DFT results

Calculations on Mo(C₂H₅)F* → MoF* + C₂H₅* on Mo(110) with r2SCAN+rVV10//rev-vdW-DF2 (remark: the same calculation in rev-vdW-DF2 missed its lab check) yield an energy barrier for the surface reaction from the adsorbed initial state of 0.62 eV. With r2SCAN meta-GGA, we obtain for an O vacancy occupied by two H in amorphous In-Ga-Zn oxide with In:Ga:Zn = 1:2:1 (remark: a learned potential made the glass; not checked against measurements) a std. dev. of ΔE_r per H over sites, vacancy filled from H₂ gas, charge 0 when empty and 0 when filled, Fermi level at the conduction band minimum of 0.14 eV and a std. dev. of ΔE_r per H over sites, vacancy filled from H₂ gas, charge +2 when empty and 0 when filled, Fermi level at the conduction band minimum of 0.27 eV. Calculations on a silicon dangling bond with two O back-bonds and one Si back-bond near the SiO₂/Si(111) interface (1.4 Å into the amorphous SiO2 from interface 1, total charge +1, reaction: Si-H + H on an anion → bare Si + H2) with HSE06 + transition-state theory with a kT/h prefactor (remark: one path at one site in one model; the reactants have a lower arrangement; this method missed its lab check) yield a log10(k_f/s⁻¹) with zero-point energy correction at 125 °C of 5.7 and a log10(k_f/s⁻¹) with zero-point energy correction at 400 °C of 8.8. Calculations on silicon impurity at the CSL Σ5 (210)[001] symmetric tilt boundary in fcc rhodium (substitutional at a Rh site 1.2 Å from the GB plane, one solute per 0.81 nm²) with r2SCAN meta-GGA (remark: this method missed its lab check) yield a dopant or impurity segregation energy, bulk Rh substitutional site as zero (negative if trapped) of -0.92 eV.